{"compound": "HfPd9Ga2", "space_group": "P4/mmm", "method": "r2SCAN meta-GGA", "calculated E_gap [eV]": 0.0}
{"compound": "C10H8Cl2F2N2Pt", "space_group": "P-1", "system": "at 0.5 GPa", "method": "r²SCAN+D3(BJ)", "remark": "without LO-TO splitting", "ω_max(Γ) [cm⁻¹]": 3240}
{"compound": "Ti5TaSiC3", "space_group": "P3m1", "method": "revTPSS", "R(589 nm) [%]": 51.41, "optical constant n at 589 nm": 3.153, "imaginary part of the refractive index at 589 nm": 2.951, "optical constant n at 193 nm": 1.582, "imaginary part of the refractive index at 193 nm": 2.321}
{"compound": "Hf3S5Se", "space_group": "Cm", "system": "+1.5% shear strain between [010] and [100]", "method": "r²SCAN+D3(BJ)", "orientationally averaged effective hole mass (harmonic average) [m_0]": 0.414, "strain-induced change in total energy [meV/atom]": 0.378, "shear stress τ [GPa]": 0.353}
{"compound": "Ti4FeCo3", "space_group": "I4/mmm", "system": "I4/mmm-ordered, unlike-pair fraction 50%", "method": "GGA-PBEsol", "average volume per atom [Å^3/atom]": 13}
{"compound": "Mg6Si2NF", "space_group": "Fm-3m", "system": "+0.8% isotropic strain within the (111) plane", "method": "BLYP", "average volume per atom [Å^3/atom]": 17}
{"compound": "Hf2VIn", "space_group": "P4/mmm", "method": "N12", "lowest zone-center optical phonon frequency (negative if imaginary) [cm⁻¹]": 103.3, "R(589 nm) [%]": 56.08, "optical constant n at 589 nm": 4.783, "imaginary part of the refractive index at 589 nm": 3.181, "optical constant n at 193 nm": 1.049, "imaginary part of the refractive index at 193 nm": 2.041}
{"compound": "GdCoPb5", "space_group": "P4/mmm", "system": "(001) biaxial strain, ε_∥ = +2%, ε_⊥ = 0", "method": "GGA-PBEsol", "calculated E_gap [eV]": 0.0}
{"compound": "TaMo8", "space_group": "I4/mmm", "method": "SevenNet-0 (machine-learned potential)", "isotropic shear modulus μ (Hill approximation) [GPa]": 31.39, "polycrystalline Young's modulus (Hill) [GPa]": 90.16, "single-crystal elastic constant C11 [GPa]": 288.1, "single-crystal elastic constant C12 [GPa]": 203.9, "single-crystal elastic constant C13 [GPa]": 207.8, "single-crystal elastic constant C33 [GPa]": 309.4}
{"compound": "O3-NaCoO2", "method": "PET-MAD-S 1.6+D3(BJ) (machine-learned potential)", "lowest zone-center optical phonon frequency (negative if imaginary) [cm⁻¹]": 209.9}
{"compound": "Ba3Ga4Ge2", "space_group": "C2/m", "system": "-0.75% isotropic strain within the (001) plane", "method": "MACE-MPA-0 (machine-learned potential)", "strain-induced change in total energy [meV/atom]": 0.833, "average in-plane stress (tensile positive) [GPa]": -0.641}
{"compound": "CdNb2O6", "space_group": "C2/m", "system": "-3.6% isotropic strain within the (001) plane", "method": "r2SCAN meta-GGA", "average volume per atom [Å^3/atom]": 13}
{"compound": "GeSb4Se7", "space_group": "P-3m1", "method": "GGA-PBEsol", "remark": "doubtful: the gap is so narrow that the bands may be crossed or inverted", "calculated E_gap [eV]": 0.0}
{"compound": "V2MnIr9", "space_group": "P4/mmm", "method": "SevenNet-0 (machine-learned potential)", "remark": "not the ground state", "lowest zone-center optical phonon frequency (negative if imaginary) [cm⁻¹]": 56.13}
{"compound": "Hf2GeSiO8", "space_group": "I-4", "system": "+1% isotropic strain within the (001) plane", "method": "SCAN", "average electron effective mass [m_0]": 1.42}
{"compound": "Kr", "space_group": "Fm-3m", "system": "(111) biaxial strain, ε_∥ = +3%, ε_⊥ = 0", "method": "SCAN", "average electron effective mass [m_0]": 0.54, "experiment": "unstrained Kr (solid, Fm-3m): electron mass 0.5 m_e (from Wannier series of methyl iodide impurity, impurity absorption spectra)"}
{"compound": "Sn3PtNi12", "space_group": "P4/mmm", "method": "MACE-MPA-0 (machine-learned potential)", "enthalpy of formation [eV per atom]": -0.1}
{"compound": "Hf2SnO", "space_group": "Fdd2", "method": "HSE06 hybrid DFT", "DOS within ~0.2 eV of E_F [states/eV per atom]": 0.181}
{"compound": "8H-ZnS", "system": "initial structure: P63mc", "method": "GW (G0W0@HSE06)", "calculated E_gap [eV]": 3.8, "experiment": "band gap 3.83 eV (8H)"}
{"compound": "Co2CuAl3", "space_group": "P4/mmm", "system": "+1.5% isotropic strain within the (100) plane", "method": "r2SCAN meta-GGA", "length of lattice vector c [Å]": 8.994, "calculated density [g cm⁻³]": 6.051, "mean distance to the closest neighbouring atom [Å]": 2.478, "shortest center-to-vertex distance in the Co coordination polyhedron [Å]": 2.454, "first-shell Co bond distance (max.) [Å]": 2.470, "ε_⊥ (normal to the (100) plane) [%]": -1.153}
{"compound": "CaIrP", "space_group": "Pmc21", "method": "vdW-DF-cx", "remark": "doubtful: it includes the strain energy of another functional's geometry", "enthalpy of formation [eV per atom]": -0.9}
{"compound": "Cu4Fe3Ni", "space_group": "P-4m2", "method": "OFR2", "calculated E_gap [eV]": 0.0}
{"compound": "CoNiGeSi", "space_group": "Pm", "system": "+1% biaxial strain in the (001) plane", "method": "GGA-PBEsol", "average volume per atom [Å^3/atom]": 12}
{"compound": "HfWMn4", "space_group": "F-43m", "method": "r²SCAN-L", "enthalpy of formation [eV per atom]": -0.1}
{"compound": "Ti4O5", "space_group": "I4/m", "system": "uniaxial [001] strain of +1%", "method": "HSE06 hybrid DFT", "calculated E_gap [eV]": 0.0}
{"compound": "CdTe", "space_group": "R3m", "method": "AM05", "calculated E_gap [eV]": 0.7, "experiment": "CdTe (F-43m): band gap 1.4 eV (298 K, direct)"}
{"compound": "KLaZrSnO6", "space_group": "I-4", "system": "-1% isotropic strain within the (110) plane", "method": "r2SCAN meta-GGA", "remark": "doubtful", "average electron effective mass [m_0]": 0.94}
{"compound": "HgZnSTe", "space_group": "R3m", "method": "SevenNet-0 (machine-learned potential)", "single-crystal elastic constant C44 [GPa]": 11.44, "Poisson's ratio (Hill)": 0.361, "longitudinal wave speed c_L in a polycrystal [km s⁻¹]": 3.190, "S-wave velocity of the polycrystalline material [km s⁻¹]": 1.486, "elastic-constant Debye temperature T_D [K]": 163.2}
{"compound": "La2Ru4GeSb3", "space_group": "P-4m2", "method": "r2SCAN meta-GGA", "remark": "doubtful", "DOS within ~0.2 eV of E_F [states/eV per atom]": 0.706}
{"compound": "Sb4GaP3As2", "space_group": "Cm", "method": "PET-MAD-S 1.6 (machine-learned potential)", "bulk modulus B [GPa]": 26}
{"compound": "Cs2CaCd2S4", "space_group": "C2/m", "method": "DFT-LDA", "average volume per atom [Å^3/atom]": 26}
{"compound": "Ga4Al2As3Sb3", "space_group": "P3m1", "system": "+3% isotropic strain within the (0001) plane", "method": "r2SCAN meta-GGA", "strain-induced change in total energy [meV/atom]": 18.56, "average in-plane stress (tensile positive) [GPa]": 3.664}